{"formula": "reaction [Ni(H2O)6]²⁺ + C2H2N3⁻ ⇌ [Ni(C2H2N3)(H2O)5]⁺ + H2O in aqueous solution", "case": "ligand, in any protonation state: 1,2,4-triazole", "xc": "LC-ωPBE-D3(BJ)/SMD//B3LYP-D4 with no outer waters", "remark": "the same calculation in ωB97M-V/SMD missed its lab check; the method's mean absolute error on like measurements is 8.8 log units", "log10 of the stability constant at 25 °C": 12.4}
{"formula": "ligand-exchange equilibrium [In(H2O)6]³⁺ + H2P2O7²⁻ ⇄ [In(H2P2O7)(H2O)5]⁺ + H2O in aqueous medium", "case": "ligand, in any protonation state: pyrophosphate", "xc": "PBE0-D3(BJ)/SMD//B3LYP-D4 with no outer waters", "remark": "the same calculation in ωB97M-V/SMD missed its lab check; the method's mean absolute error on like measurements is 8.8 log units", "log10 of the stability constant at 25 °C": 19.1}
{"formula": "the aqueous equilibrium [Fe(H2O)6]²⁺ + CN⁻ ⇌ [Fe(CN)(H2O)5]⁺ + H2O", "case": "ligand, in any protonation state: cyanide", "xc": "PBE0-D3(BJ)/SMD//B3LYP-D4 with no outer waters", "remark": "the same calculation in ωB97M-V/SMD missed its lab check; the method's mean absolute error on like measurements is 8.8 log units", "log10 of the stability constant at 25 °C": 10.9}
{"formula": "reaction [Co(NO3)(H2O)5]⁺ + NO3⁻ ⇌ [Co(NO3)2(H2O)3] + 2 H2O in aqueous solution", "case": "ligand, in any protonation state: nitrate", "xc": "ωB97M-V/SMD//B3LYP-D4 with no outer waters", "remark": "this method missed its lab check; the method's mean absolute error on like measurements is 8.1 log units", "log10 of the stability constant at 25 °C": 1.0, "standard free energy of reaction (ΔG°_r, 25 °C) [kJ/mol]": -5.9}
{"formula": "Cu(H2O)4+ + H2NSO3- = Cu(H2NSO3)(H2O)3 + H2O (aqueous)", "case": "ligand, in any protonation state: sulfamate", "xc": "ωB97M-V/SMD//B3LYP-D4 with no outer waters", "remark": "this method missed its lab check; the method's mean absolute error on like measurements is 8.1 log units", "log10 of the stability constant at 25 °C": 3.0, "standard free energy of reaction (ΔG°_r, 25 °C) [kJ/mol]": -17.4}
{"formula": "reaction [Mo(H2O)6]³⁺ + NH2OH ⇌ [Mo(NH2OH)(H2O)5]³⁺ + H2O in aqueous solution", "case": "ligand, in any protonation state: hydroxylamine", "xc": "r²SCAN-D4/SMD//B3LYP-D4 with 12 explicit outer waters", "remark": "the same calculation in ωB97M-V/SMD missed its lab check; the method's mean absolute error on like measurements is 1.9 log units", "log10 of the stability constant at 25 °C": 4.9}
{"formula": "complexation equilibrium [Mg(H2O)6]²⁺ + SO4²⁻ ⇌ [Mg(SO4)(H2O)5] + H2O in water", "case": "ligand, in any protonation state: sulfate", "xc": "ωB97M-V/SMD//B3LYP-D4 with no outer waters", "remark": "this method missed its lab check; the method's mean absolute error on like measurements is 8.1 log units", "log10 of the stability constant at 25 °C": 8.5, "standard free energy of reaction (ΔG°_r, 25 °C) [kJ/mol]": -48.4}
{"formula": "reaction [PdCl3(H2O)]⁻ + Cl⁻ ⇌ [PdCl4]²⁻ + H2O in aqueous solution", "xc": "LC-ωPBE-D3(BJ)/SMD//B3LYP-D4 with no outer waters", "remark": "the same calculation in ωB97M-V/SMD missed its lab check; the method's mean absolute error on like measurements is 8.8 log units", "log10 of the stability constant at 25 °C": 4.9}
{"formula": "reaction [Ga(HO2)(H2O)5]²⁺ + HO2⁻ ⇌ [Ga(HO2)2(H2O)4]⁺ + H2O in aqueous solution", "case": "ligand, in any protonation state: peroxide", "xc": "ωB97M-V/SMD//B3LYP-D4 with no outer waters", "remark": "this method missed its lab check; the method's mean absolute error on like measurements is 8.1 log units", "log10 of the stability constant at 25 °C": 16.9, "standard free energy of reaction (ΔG°_r, 25 °C) [kJ/mol]": -96.2}
{"formula": "binding of C2H2O2S²⁻ to [Cu(H2O)4]⁺ in water to give [Cu(C2H2O2S)(H2O)2]⁻ and 2 H2O", "case": "ligand, in any protonation state: thioglycolate", "xc": "DLPNO-CCSD(T)/CBS//B3LYP-D4 plus ωB97M-V/SMD solvation with no outer waters", "remark": "the same calculation in ωB97M-V/SMD missed its lab check; the method's mean absolute error on like measurements is 9.5 log units", "log10 of the stability constant at 25 °C": 24.3}
{"formula": "[Zn(H2O)6]²⁺ + C6H5N3 ⇌ [Zn(C6H5N3)(H2O)5]²⁺ + H2O in water", "case": "ligand, in any protonation state: benzotriazole", "xc": "PBE0-D3(BJ)/SMD//B3LYP-D4 with 12 explicit outer waters", "remark": "the same calculation in ωB97M-V/SMD missed its lab check; the method's mean absolute error on like measurements is 2.2 log units", "log10 of the stability constant at 25 °C": -0.5}
{"formula": "[Pd(H2O)4]²⁺ + NH2OH ⇌ [Pd(NH2OH)(H2O)3]²⁺ + H2O in water", "case": "ligand, in any protonation state: hydroxylamine", "xc": "PBE0-D3(BJ)/SMD//B3LYP-D4 with no outer waters", "remark": "the same calculation in ωB97M-V/SMD missed its lab check; the method's mean absolute error on like measurements is 8.8 log units", "log10 of the stability constant at 25 °C": 13.5}